First-principles data

[GGA-PBEsol] Mo/Ru(0001) (single adatom, 3% biaxial compression) (remark: the same calculation in r2SCAN+rVV10 missed its lab check on metal adatoms): adsorption energy referenced to the isolated gas-phase atom (negative if bound) = -5.862 eV
[RPBE] single Co adatom on Cu(100) with Si in a quarter of its top layer (remark: the same calculation in r2SCAN+rVV10 missed its lab check on metal adatoms; the adatom is metastable, as it's lower once it enters or rearranges the surface; the added element's arrangement is assumed): adsorption energy referenced to the isolated gas-phase atom (negative if bound) = -2.919 eV
[r2SCAN+rVV10] single Ru adatom on Mo(110) with Ge in a quarter of its top layer (remark: this method missed its lab check on metal adatoms; the added element's arrangement is assumed): adsorption energy referenced to the isolated gas-phase atom (negative if bound) = -5.420 eV
[GGA-PBEsol] single Cu adatom on W(110) covered by one pseudomorphic Pd layer (remark: the same calculation in r2SCAN+rVV10 missed its lab check on metal adatoms; the added element's arrangement is assumed): adsorption energy referenced to the isolated gas-phase atom (negative if bound) = -3.167 eV